DFT results

isolated Ir adatom at an Ru-alloyed B-type step edge on Ir(111) (Ru in alternate edge sites) by transition-state theory on r2SCAN+rVV10 with PBEsol's prefactor (remark: this method missed its lab check on barriers; the slab's magnetism may be an artefact; the added element's arrangement is assumed) → jump rate per path parallel to the step at its foot, 25 °C 4.5e-05 s⁻¹, jump rate per path parallel to the step at its foot, 100 °C 0.088 s⁻¹, jump rate per path parallel to the step at its foot, 250 °C 500 s⁻¹, jump rate per path parallel to the step at its foot, 400 °C 60000 s⁻¹
a single Ru adatom at a B step (with a triangular microfacet), with Si in every third site of its edge, of Ru(0001) by transition-state theory on r2SCAN+rVV10 with PBEsol's prefactor (remark: this method missed its lab check on barriers; functionals disagree on its spin; the slab's magnetism may be an artefact; the added element's arrangement is assumed) → jump rate per path parallel to the step at its foot, 25 °C 1.9 s⁻¹, jump rate per path parallel to the step at its foot, 100 °C 480 s⁻¹, jump rate per path parallel to the step at its foot, 250 °C 260000 s⁻¹, jump rate per path parallel to the step at its foot, 400 °C 8.4e+06 s⁻¹
single Ir adatom at a type-A step edge (square microfacet) of Cu(111) by transition-state theory on PBEsol with r2SCAN+rVV10's prefactor (remark: the same calculation in r2SCAN+rVV10 missed its lab check on barriers; the adatom is metastable, as it's lower once it enters or rearranges the surface) → jump rate per path parallel to the step at its foot, 25 °C 76 s⁻¹, jump rate per path parallel to the step at its foot, 100 °C 10000 s⁻¹, jump rate per path parallel to the step at its foot, 250 °C 2.7e+06 s⁻¹, jump rate per path parallel to the step at its foot, 400 °C 5.9e+07 s⁻¹
a single Al adatom at a close-packed step of Mo(110) by transition-state theory on RPBE with r2SCAN+rVV10's prefactor (remark: the same calculation in r2SCAN+rVV10 missed its lab check on barriers) → jump rate per path parallel to the step at its foot, 25 °C 140000 s⁻¹, jump rate per path parallel to the step at its foot, 100 °C 4.4e+06 s⁻¹, jump rate per path parallel to the step at its foot, 250 °C 2.3e+08 s⁻¹, jump rate per path parallel to the step at its foot, 400 °C 2.1e+09 s⁻¹
isolated Rh adatom at an Ta-alloyed B-type step edge on Rh(111) (Ta in alternate edge sites) by transition-state theory on RPBE with PBEsol's prefactor (remark: the same calculation in r2SCAN+rVV10 missed its lab check on barriers; the added element's arrangement is assumed) → jump rate per path parallel to the step at its foot, 25 °C 0.10 s⁻¹, jump rate per path parallel to the step at its foot, 100 °C 48 s⁻¹, jump rate per path parallel to the step at its foot, 250 °C 52000 s⁻¹, jump rate per path parallel to the step at its foot, 400 °C 2.5e+06 s⁻¹